Calculated properties

K₂WO₃S (P1̄), Nb substitutional on W, 1 in 4 by DFT-LDA => net spin moment of the cell 1 μB, largest spin moment on one atom 0.503 μB
InAl₅P₆ (C222), neutral antisite P on the Al sublattice (site 2 of 3), 24-atom cell by r²SCAN (remark: doubtful) => net spin moment of the cell 0.253 μB, largest spin moment on one atom 0.032 μB
CaCrF₅ (C2/m), Mn substitutional on Cr (site 1 of 2), 1 in 4 by GGA-PBEsol => net spin moment of the cell 1 μB, largest spin moment on one atom 3.569 μB
Ga₆P₅Sb (P3m1), neutral Ga vacancy (site 5 of 6), 48-atom cell by DFT-LDA (remark: doubtful: the moment doesn't fit the electron count, so bands are partly filled on this k-mesh) => net spin moment of the cell 0.555 μB, largest spin moment on one atom 0.082 μB